Crystal	System	Theory	Remark	Result
reaction AlCl* → Al* + Cl* on Al/Ni-terminated NiAl(110) precovered with 10.7 O per nm²	supercell area of 0.94 nm²	optB88-vdW//rev-vdW-DF2	the same calculation in rev-vdW-DF2 missed its lab check on clean surfaces' barriers; the surface itself rearranges; any barrier to entering the layer is left out; only an estimate, as no saddle converged; the top lies below the separated reactants or products	ETS relative to the gas-phase reactant -2.73 eV
reaction Ru(C6H6)(chd)* → Ru(chd)* + C6H6* on Ru(0001) precovered with 7.5 H per nm²	1.59 nm² cell, chd: 1,3-cyclohexadiene	RPBE//rev-vdW-DF2	the path may rise further; any barrier to entering the layer is left out; only an estimate, as no saddle converged	ETS relative to the gas-phase reactant 1.53 eV
reaction Rh(acac)(CO)2* → Rh(acac)(CO)* + CO* on Rh(111) precovered with 5.1 O per nm²	1.57 nm² cell, acac: acetylacetonate	RPBE//rev-vdW-DF2	-	ETS relative to the gas-phase reactant 0.57 eV; coverage-induced shift of the transition-state energy from its clean-surface value, both relative to the gas phase 1.01 eV
Al–acac bond scission (Al(acac)Cl2* → AlCl2* + acac*) over Al/Rh-terminated RhAl(110)	acac: acetylacetonate	RPBE//rev-vdW-DF2	DFT didn't follow the whole path	ETS relative to the gas-phase reactant 1.48 eV
dissociation of adsorbed SiHF3 into SiF3* and H* on Si-terminated Mo5Si3(110)	-	RPBE//rev-vdW-DF2	the saddle is mainly another motion than the bond's breaking	ETS relative to the gas-phase reactant 0.40 eV
reaction Mo((CH3)3CN)2(N(CH3)2)2* → Mo((CH3)3CN)2(N(CH3)2)* + N(CH3)2* on Si-terminated hexagonal MoSi2(10-11)	-	RPBE//rev-vdW-DF2	-	ETS relative to the gas-phase reactant 0.90 eV
dissociation of adsorbed SiI3N(C(CH3)(NCH(CH3)2))(CH(CH3)2) into adsorbed iPr-amd and adsorbed SiI3 on Ni/Si-terminated NiSi(111)	iPr-amd: N,N'-diisopropylacetamidinate	optB88-vdW//rev-vdW-DF2	the same calculation in rev-vdW-DF2 missed its lab check; only an estimate, as no saddle converged; the top lies below the separated reactants or products	ETS relative to the gas-phase reactant -0.97 eV
the reaction HCOOH* → HCO* + OH* on Mo(110) precovered with 5.3 Br per nm²	1.12 nm² cell	RPBE//rev-vdW-DF2	the layer rearranges into a higher form than its reference, and a lower one may exist; any barrier to entering the layer is left out	ETS relative to the gas-phase reactant 0.47 eV
dissociation of adsorbed TiI4 into adsorbed TiI3 and an adsorbed I atom on Al-terminated γ-TiAl(110)	-	rev-vdW-DF2	this method missed its lab check; DFT didn't follow the whole path	ETS relative to the gas-phase reactant -0.86 eV
decomposition of adsorbed Al(C2H5)3 to adsorbed Al(C2H5)2 and C2H5 over Al/Sc-terminated Al3Sc(111) with 10.3 preadsorbed scandium atoms per square nanometer	supercell area of 1.16 nm²	RPBE//rev-vdW-DF2	the saddle has no imaginary mode on a rigid slab; the surface itself rearranges; the program warned about an electronic state	ETS relative to the gas-phase reactant -1.36 eV; coverage-induced shift of the transition-state energy from its clean-surface value, both relative to the gas phase -1.55 eV
dissociation of adsorbed CH3NH2 into CH3NH* and H* on Al-terminated RuAl(100)	-	RPBE//rev-vdW-DF2	-	ETS relative to the gas-phase reactant 0.49 eV
the reaction AlH2(Me-amd)* → AlH(Me-amd)* + H* on Ir(111)	Me-amd: N,N'-dimethylacetamidinate	optB88-vdW//rev-vdW-DF2	the same calculation in rev-vdW-DF2 missed its lab check	ETS relative to the gas-phase reactant -3.93 eV
reaction TiCpCl3* → TiCpCl2* + Cl* on Si-terminated C54-TiSi2(111)	-	RPBE//rev-vdW-DF2	-	ETS relative to the gas-phase reactant 1.44 eV
reaction vtms* → Si(CH3)3* + CH2CH* on Cu(111)	vtms: vinyltrimethylsilane, SiC5H12	RPBE//rev-vdW-DF2	-	ETS relative to the gas-phase reactant 1.79 eV
CH3CH2CH2CH3(a) → CH3CH2CH2CH2(a) + H(a) on the Pt(111) facet	-	RPBE//rev-vdW-DF2	-	ETS relative to the gas-phase reactant 1.24 eV
the reaction CH3F* → CH3* + F* on Ru/Si-terminated CsCl-type RuSi(110)	-	RPBE//rev-vdW-DF2	-	ETS relative to the gas-phase reactant 1.23 eV